formula, symmetry, method, magnetisation [T], spin polarisation at Fermi level [%]
Li2USe3, C2/m, r²SCAN, 0.17, 100
CoCu2Rb3Cl9, P-3m1, r²SCAN+U, 0.033, 100